{"formula": "orthorhombic Ta5Si3", "sg": "#69", "case": "neutral V(Si) (10-fold site), 32-atom supercell", "xc": "PBE", "average outward breathing displacement of the defect's nearest neighbours [Å]": -0.016, "largest host-atom relaxation distance [Å]": 0.064}
{"formula": "trigonal W2Nb3C2N3", "sg": "#156", "case": "neutral V(C) (site 1 of 2), 40-atom supercell", "xc": "PBE", "average outward breathing displacement of the defect's nearest neighbours [Å]": 0.011, "largest host-atom relaxation distance [Å]": 0.025}
{"formula": "hexagonal SnTa3S6", "sg": "#193", "case": "neutral V(Ta) (site 2 of 2), 40-atom supercell", "xc": "PBEsol", "average outward breathing displacement of the defect's nearest neighbours [Å]": 0.222, "largest host-atom relaxation distance [Å]": 0.465}
{"formula": "CuAu-ordered GaAlAs2", "sg": "#115", "case": "neutral Al(Ga), 64-atom supercell", "xc": "PBE", "average outward breathing displacement of the defect's nearest neighbours [Å]": -0.008, "largest host-atom relaxation distance [Å]": 0.008}
{"formula": "orthorhombic GeSiO4", "sg": "#20", "case": "neutral V(Si), 24-atom supercell", "xc": "PBEsol", "average outward breathing displacement of the defect's nearest neighbours [Å]": -0.268, "largest host-atom relaxation distance [Å]": 0.602}
{"formula": "monoclinic Al2Ga3As4Sb", "sg": "#8", "case": "neutral V(Al) (next to 4 As), 30-atom supercell", "xc": "PBE", "average outward breathing displacement of the defect's nearest neighbours [Å]": -0.149, "largest host-atom relaxation distance [Å]": 0.195}
{"formula": "trigonal Ti3CN2", "sg": "#164", "case": "neutral V(C), 24-atom supercell", "xc": "PBE", "average outward breathing displacement of the defect's nearest neighbours [Å]": 0.076, "largest host-atom relaxation distance [Å]": 0.077}
{"formula": "Ag2LiCl2Br", "sg": "P3m1", "case": "neutral Ag vacancy (next to 3 Br and 3 Cl), 24-atom cell", "xc": "PBEsol", "average outward breathing displacement of the defect's nearest neighbours [Å]": -0.004, "largest host-atom relaxation distance [Å]": 0.161}
{"formula": "cubic CoMnTi2", "sg": "#225", "case": "neutral Mn(Co), 32-atom supercell", "xc": "PBEsol", "average outward breathing displacement of the defect's nearest neighbours [Å]": -0.020, "largest host-atom relaxation distance [Å]": 0.020}
{"formula": "trigonal GaInSSe", "sg": "#156", "case": "neutral V(In) (next to 1 In and 3 S), 48-atom supercell", "xc": "PBE+D3(BJ)", "average outward breathing displacement of the defect's nearest neighbours [Å]": -0.778, "largest host-atom relaxation distance [Å]": 1.367}
{"formula": "AlN", "case": "neutral V(Al), 36-atom supercell", "xc": "LDA", "average outward breathing displacement of the defect's nearest neighbours [Å]": 0.189, "largest host-atom relaxation distance [Å]": 0.217}
{"formula": "tetragonal Zn2CdMgTe4", "sg": "#115", "case": "neutral V(Mg), 32-atom supercell", "xc": "PBE", "average outward breathing displacement of the defect's nearest neighbours [Å]": -0.158, "largest host-atom relaxation distance [Å]": 0.158}
{"formula": "monoclinic Zn4MgO5", "sg": "#8", "case": "neutral Mg(Zn) (site 1 of 4), 30-atom supercell", "xc": "PBE", "average outward breathing displacement of the defect's nearest neighbours [Å]": -0.020, "largest host-atom relaxation distance [Å]": 0.025}
{"formula": "monoclinic AlGa4As5", "sg": "#8", "case": "neutral V(As) (site 3 of 5), 30-atom supercell", "xc": "PBE", "average outward breathing displacement of the defect's nearest neighbours [Å]": -0.217, "largest host-atom relaxation distance [Å]": 0.478}
{"formula": "trigonal Mo2S3Te", "sg": "#156", "case": "neutral S(Mo) (next to 3 S and 3 Te), 24-atom supercell", "xc": "PBE+D3(BJ)", "average outward breathing displacement of the defect's nearest neighbours [Å]": 0.078, "largest host-atom relaxation distance [Å]": 0.115}
{"formula": "monoclinic Ge6SeTe5", "sg": "#8", "case": "neutral Ge(Te) (site 3 of 5), 36-atom supercell", "xc": "r²SCAN", "average outward breathing displacement of the defect's nearest neighbours [Å]": -0.227, "largest host-atom relaxation distance [Å]": 0.363}
{"formula": "BaBe3O4", "sg": "P-62c", "case": "neutral Be vacancy (4-fold site), 64-atom cell", "xc": "PBE", "average outward breathing displacement of the defect's nearest neighbours [Å]": 0.287, "largest host-atom relaxation distance [Å]": 0.345}
{"formula": "rhombohedral InAlGa2O6", "sg": "#146", "case": "neutral Ga(In), 40-atom supercell", "xc": "PBE", "average outward breathing displacement of the defect's nearest neighbours [Å]": -0.109, "largest host-atom relaxation distance [Å]": 0.151}
{"formula": "triclinic Sn6Ge3Si5", "sg": "#1", "case": "neutral V(Si) (next to 1 Ge and 3 Si), 28-atom supercell", "xc": "r²SCAN", "average outward breathing displacement of the defect's nearest neighbours [Å]": -0.557, "largest host-atom relaxation distance [Å]": 2.284}
{"formula": "1T-TiSe2", "case": "neutral V(Ti), 27-atom supercell", "xc": "PBE+D3(BJ)", "average outward breathing displacement of the defect's nearest neighbours [Å]": 0.003, "largest host-atom relaxation distance [Å]": 0.042}
{"formula": "trigonal ZrHfS4", "sg": "#164", "case": "neutral V(Hf), 24-atom simulation cell, +1.5% equibiaxial strain parallel to (0001)", "xc": "PBE+D3(BJ)", "average outward breathing displacement of the defect's nearest neighbours [Å]": -0.273, "largest host-atom relaxation distance [Å]": 1.730}
{"formula": "trigonal ZnHgSe2", "sg": "#156", "case": "neutral V(Zn) (site 3 of 3), 36-atom supercell", "xc": "PBEsol", "average outward breathing displacement of the defect's nearest neighbours [Å]": -0.051, "largest host-atom relaxation distance [Å]": 0.157}
{"formula": "rock-salt PbTe", "case": "neutral Te(Pb), 32-atom supercell", "xc": "PBEsol", "average outward breathing displacement of the defect's nearest neighbours [Å]": -0.006, "largest host-atom relaxation distance [Å]": 0.014}
{"formula": "orthorhombic W2S3Se", "sg": "#31", "case": "neutral V(W) (next to 3 S and 3 Se), 24-atom supercell", "xc": "PBE+D3(BJ)", "average outward breathing displacement of the defect's nearest neighbours [Å]": -0.016, "largest host-atom relaxation distance [Å]": 0.455}
{"formula": "BiSbS3", "sg": "C2", "case": "neutral Sb-on-Bi antisite, 30-atom cell", "xc": "PBEsol", "average outward breathing displacement of the defect's nearest neighbours [Å]": -0.021, "largest host-atom relaxation distance [Å]": 0.390}
{"formula": "YPt2Si2", "sg": "P4/nmm", "case": "neutral Pt-on-Y antisite, 30-atom cell", "xc": "r²SCAN", "average outward breathing displacement of the defect's nearest neighbours [Å]": -0.004, "largest host-atom relaxation distance [Å]": 0.327}
{"formula": "hexagonal Mo3WN4", "sg": "#187", "case": "neutral V(N) (next to 3 Mo and 3 W), 32-atom supercell", "xc": "PBE", "average outward breathing displacement of the defect's nearest neighbours [Å]": -0.017, "largest host-atom relaxation distance [Å]": 0.034}
{"formula": "rhombohedral NiCoSi4", "sg": "#166", "case": "neutral V(Ni), 24-atom supercell", "xc": "r²SCAN", "average outward breathing displacement of the defect's nearest neighbours [Å]": -0.054, "largest host-atom relaxation distance [Å]": 0.073}
{"formula": "rhombohedral GaIn3As2Sb2", "sg": "#160", "case": "neutral As(In) (next to 3 As and 1 Sb), 32-atom supercell", "xc": "PBE", "average outward breathing displacement of the defect's nearest neighbours [Å]": -0.041, "largest host-atom relaxation distance [Å]": 0.111}
{"formula": "Ge3N4", "sg": "I-43d", "case": "neutral N vacancy, 28-atom cell", "xc": "PBEsol", "average outward breathing displacement of the defect's nearest neighbours [Å]": -0.093, "largest host-atom relaxation distance [Å]": 0.126}
{"formula": "hexagonal MoWS2Se2", "sg": "#187", "case": "neutral V(Se), 24-atom supercell", "xc": "rev-vdW-DF2", "average outward breathing displacement of the defect's nearest neighbours [Å]": -0.051, "largest host-atom relaxation distance [Å]": 0.064}
{"formula": "monoclinic PdPtSe2S2", "sg": "#4", "case": "neutral V(Pt), 24-atom supercell", "xc": "rev-vdW-DF2", "average outward breathing displacement of the defect's nearest neighbours [Å]": 0.063, "largest host-atom relaxation distance [Å]": 0.254}